| crystal | case | method | remark | result |
|---|---|---|---|---|
| anatase TiO₂ | Ni_{Ti} center, charge +1, spin 1/2, about Cs symmetry, nucleus: O with 1 Ni at 1.84 Å and 2 Ti at 2.17 to 2.39 Å, with the most spin | HSE | a lower, rearranged state exists | net p spin on the atom (in its PAW sphere) 0.746 electrons |
| Ga-Zn-O in the amorphous phase (Ga:Zn at. ratio 1:1) | O atom (neighbours Ga at 1.89 Å (which has 4 O), Ga at 1.94 Å (5 O), Zn at 1.99 Å (3 O), Zn at 2.18 Å (4 O); 2.5 Å from the defect) at an O vacancy (charge 0; the missing O was bonded to 1 Ga and 3 Zn; nearest metals Zn at 1.5 Å, Ga at 1.7 Å, Zn at 1.8 Å, Zn at 2.5 Å and Ga at 3.3 Å), broadening of 1 eV, energy axis shifted so the ZnO peak matches experiment | LAK with a full core hole on r²SCAN geometries | not checked against measurements; a learned potential made the glass | peak cross-section of the O K-edge absorption (1st of 3 peaks) 1.12 Mb; peak cross-section of the O K-edge absorption (2nd of 3 peaks) 0.86 Mb; peak cross-section of the O K-edge absorption (3rd of 3 peaks) 0.50 Mb |